r²SCAN run on Ca3InN3 (space group Cmcm) finished: conduction-band effective mass along a = 0.19 m₀, effective electron mass in the b direction = 0.29 m₀, m_e*[001] = 0.44 m₀
r²SCAN+rVV10 run on C10H15LiO2S (space group P-1) finished: m_e* (2° from [100]) = 2.6 m₀, m_e* (16° from [001]) = 27 m₀
r²SCAN run on monoclinic lithium palladium neptunium sulfide (Li₃PdNp₂S₆) (space group #12) finished: effective electron mass in the b direction = 5.6 m₀, electron effective mass perpendicular to the bc plane = 8.3 m₀, m_e*[001] = 19 m₀
r²SCAN+rVV10 run on monoclinic barium gallium antimonide (Ba₃Ga₂Sb₄) (space group #15) finished: effective electron mass in the b direction = 0.31 m₀, electron effective mass at 22° from [101] = 0.68 m₀, electron effective mass at 15° from [101̄] = 0.98 m₀
r²SCAN+rVV10 run on Cs2K2ZnBi2 (space group R-3m) finished: m_n* parallel to the (001) plane = 0.29 m₀, m_e*[001] = 0.19 m₀
r²SCAN+U+rVV10 run on triclinic manganese fluoride (Mn₂F₇) (space group #2) finished: electron effective mass at 11° from [111] = 37 m₀
r²SCAN+rVV10 run on triclinic Cs₂Th(SH)₂S₂ (space group #2) finished: effective mass of electrons at an angle of 3° to the crystallographic b axis = 0.56 m₀, m_e* (2° from [100]) = 0.68 m₀, m_e* (⊥ ab) = 16 m₀
r²SCAN+U run on monoclinic strontium zinc cobalt oxide (Sr₁₂Zn₂Co₆O₂₅) (space group #12) finished: effective electron mass in the b direction = 1.8 m₀, conduction-band effective mass along a = 1.8 m₀